{"compound": "Cs4AuCuAs2", "space_group": "C2/m", "system": "uniaxially strained by -1.5% along [100]", "method": "GGA-PBEsol", "V/N [Å^3/atom]": 34}
{"compound": "BaV2F6", "space_group": "P-31m", "method": "r²SCAN+D3(BJ)-ATM", "remark": "not the ground state", "max. atomic spin moment ms [μB]": 2.434}
{"compound": "post-perovskite CaSnO3", "method": "LDA", "formation enthalpy [eV/atom]": -2.6}
{"compound": "Sr2ZnO3", "space_group": "Imm2", "method": "HLE17", "calculated band-gap energy [eV]": 2.5}
{"compound": "Li3RhO4", "space_group": "Cmmm", "method": "r²SCAN", "net magnetization [μB/atom]": 0.0}
{"compound": "ZnLaRu2Ge2", "space_group": "P4mm", "system": "using the MgLaRu2Ge2 cell parameters", "method": "r²SCAN", "intrinsic resistivity at 300 K [μΩ cm]": 81}
{"compound": "ScSeF", "space_group": "P4/nmm", "method": "PET-MAD-S 1.6 (machine-learned potential)", "remark": "without LO-TO splitting", "highest optical phonon frequency at Γ [cm^-1]": 349}
{"compound": "La2Rh4Zn5In", "space_group": "Cmmm", "method": "GGA-PBEsol", "V/N [Å^3/atom]": 18}